Simulation summary

GW (G₀W₀@PBE) run on rock salt barium sulphide in Fm-3m, ε_biax = -1.6% in the (110) plane finished: computed electronic band gap = 3.3 eV [expt.: unstrained BaS (rock salt, Fm-3m): band gap 3.8 eV]